Computed values

- Ir4Rh5Li3 [Imm2, orthorhombic]: GGA-PBE K_0 211 GPa